molybdenum gallium carbide (Mo2Ga2C) [P6_3/mmc]
functional: PBEsol
ΔEf: -0.20 eV atom⁻¹

MgLaAg [P-62m]
functional: PET-OMat-S (machine-learned potential)
ΔEf: -0.28 eV atom⁻¹